| formula | symmetry | method | remark | E_form [eV per atom] |
|---|---|---|---|---|
| Ag5Cu | P-3m1 | hybrid DFT (HSE06) | doubtful: it includes the strain energy of another functional's geometry | 0.05 |
| Ga4Al2P3Sb3 | Cm | DFT (r2SCAN) | - | -0.34 |
| Hf3Co | Cmcm | OFR2 | doubtful: it includes the strain energy of another functional's geometry | -0.22 |
| Ga4N3As | Cm | PET-MAD-S 1.6 (machine-learned potential) | - | -0.30 |
| SrMgAu2Ge2 | P-3m1 | DFT-LDA | - | -0.59 |
| Ga2Al6N7P | P3m1 | SevenNet-l3i5 (machine-learned potential) | - | -1.07 |
| InGa4N2As3 | R3m | SevenNet-0 (machine-learned potential) | - | -0.02 |
| Ti2TaGe2 | P4/mbm | AM05 | doubtful: it includes the strain energy of another functional's geometry | -0.67 |
| SrPdNiSb2 | P4/nmm | DFT (r2SCAN) | - | -0.69 |
| Zn12Sb5As3O24 | P1 | DFT (r2SCAN) | - | -1.52 |
| Mn4Co3Ni | P4/mmm | hybrid DFT (HSE06) | doubtful: it includes the strain energy of another functional's geometry | -0.06 |
| Ta3Nb4C2N5 | P3m1 | hybrid DFT (HSE06) | - | -1.01 |
| CsBeF3 | P212121 | PET-MAD-S 1.6 (machine-learned potential) | doubtful | -3.41 |
| Cu4In3Bi | Pmm2 | hybrid DFT (HSE06) | - | 0.02 |
| PbGeGa2F10 | C2 | DFT (PBEsol) | - | -2.41 |
| Cu4Hg2Ge2Te7S | P1 | WC | doubtful: it includes the strain energy of another functional's geometry | -0.02 |
| Hf3V2S10 | C2/m | MACE-MPA-0 (machine-learned potential) | doubtful: it includes the strain energy of another functional's geometry | -1.24 |
| Ta2NbW13 | Amm2 | DFT-LDA | doubtful: it includes the strain energy of another functional's geometry | -0.05 |
| W5As4 | I4/m | DFT (PBEsol) | - | -0.07 |
| ordered MgTe0.5S2.5 | C2/c | revTPSS | doubtful: it includes the strain energy of another functional's geometry | -0.61 |
| BaHBr2 | Pm | RPA@r2SCAN | - | -1.96 |
| IrInO4 | P21/c | hybrid DFT (HSE06) | doubtful: it includes the strain energy of another functional's geometry | -0.98 |
| Y4CS3 | I4/mmm | DFT (r2SCAN) | - | -1.93 |
| Ir8Te9S3 | P1 | r2SCAN-L | doubtful: it includes the strain energy of another functional's geometry | -0.21 |
| YPdAs | Pnma | SevenNet-l3i5 (machine-learned potential) | - | -1.22 |
| MgIrZn | Imma | DFT (PBEsol) | - | -0.31 |
| TiZr2TaSe8 | P2/m | DFT-LDA | doubtful: it includes the strain energy of another functional's geometry | -1.12 |
| TaAg4 | I4/m | SevenNet-0 (machine-learned potential) | - | 0.32 |
| VMoPt12Pd2 | I4/mmm | MACE-MPA-0 (machine-learned potential) | - | -0.24 |
| MoIr2 | Cmcm | MS-B86bl | doubtful: it includes the strain energy of another functional's geometry | -0.35 |
| Y2SnC | P63/mmc | DFT (r2SCAN) | - | -0.72 |
| TaW2MoN4 | P-6m2 | AM05 | doubtful: it includes the strain energy of another functional's geometry | -0.77 |